{"formula": "Ti2WMoTe8", "sg": "#187", "case": "neutral Mo vacancy, 48-atom supercell, referenced to the pure elements", "xc": "DFT-HSE06", "remark": "doubtful: it includes the strain energy of another functional's geometry", "formation energy E_f [eV]": 3.76}
{"formula": "HfTa4C4", "sg": "#87", "xc": "DFT-r2SCAN", "crystallographic density Dx [g cm⁻³]": 14.00, "mean nearest-neighbour distance [Å]": 2.134, "unit-cell parameter a [Å]": 7.122, "lattice constant c [Å]": 4.444, "average distance from C to its 6 nearest neighbors [Å]": 2.224}
{"formula": "TiTa2NbCo8", "sg": "#25", "case": "neutral Co vacancy (site 3 of 4), periodic cell with 24 atoms", "xc": "DFT-r2SCAN", "remark": "doubtful", "average nearest-neighbor outward relaxation at the defect site [Å]": -0.087, "maximum change in position of a host atom [Å]": 0.119}
{"formula": "ordered Cd0.75Hg0.25Se", "sg": "#6", "case": "neutral Cd on the Hg site, in-plane biaxial strain of -1.2%, (100) orientation (parent hexagonal {0001}), 32-atom simulation cell", "xc": "HSE06@PBE", "calculated largest energy gap near the Fermi level [eV]": 1.170, "calculated energy gap between occupied and unoccupied states [eV]": 1.170}
{"formula": "BaGaSbF", "sg": "#129", "case": "neutral N interstitial defect, 32-atom supercell, referenced to the pure elements", "xc": "DFT-HSE06", "remark": "doubtful: it includes the strain energy of another functional's geometry", "formation energy E_f [eV]": 1.05}
{"formula": "Ti2V2C3", "sg": "C2/m", "case": "(001) surface, 14.8 Å film", "xc": "DFT-PBEsol", "DOS spin polarization near EF [%]": -7.34, "maximum local spin moment [μ_B]": 0.491}
{"formula": "Sc4IrZn3", "sg": "#123", "case": "neutral Ir vacancy, periodic cell with 32 atoms", "xc": "DFT-PBEsol", "DOS within ~0.4 eV of EF [states/eV per atom]": 0.692}
{"formula": "CaO3", "sg": "#41", "xc": "r2SCAN+D4", "harmonic average of the effective mass of holes over crystal directions [m0]": 2.030}
{"formula": "anti-bixbyite Zn3N2", "case": "In substitutional on Zn, 1/24 substitution", "xc": "DFT-PBEsol", "remark": "doubtful", "energy of substitution [eV]": 1.23}
{"formula": "TiCo2Al (100) surface", "sg": "#44", "case": "film thickness 4.6 Å", "xc": "PBEsol+SOC", "E_vac − EF [eV]": 4.22}
{"formula": "YCoGe2", "sg": "#63", "xc": "r2SCAN+rVV10", "calculated bandgap [eV]": 0.00}
{"formula": "half-Heusler TiRhSb", "sg": "F-43m", "case": "(110) surface, 8.6 Å film", "xc": "DFT (LDA)", "ionization potential [eV]": 4.53}
{"formula": "PbB2Se4", "sg": "I422", "case": "P substituting for Se, 1 in 16", "xc": "DFT (LDA)", "remark": "doubtful: the moment doesn't fit the electron count, so bands are partly filled on this k-mesh", "total magnetization of the cell [μ_B]": 0.644, "maximum local spin moment [μ_B]": 0.354}
{"formula": "CdGaSbSe (11-20) surface", "sg": "#160", "case": "film thickness 15.1 Å", "xc": "r2SCAN+SOC", "remark": "doubtful: it includes the strain energy of another functional's geometry", "E_surf [J m⁻²]": 0.43}
{"formula": "Mo2AlC", "sg": "#160", "xc": "DFT-PBEsol", "DOS within ~0.4 eV of EF [states/eV per atom]": 0.578}
{"formula": "Ta3CSe3", "case": "neutral Se on the C site in a sheet, periodic cell with 28 atoms", "xc": "r2SCAN+D3(BJ)", "calculated energy gap between occupied and unoccupied states [eV]": 0.000}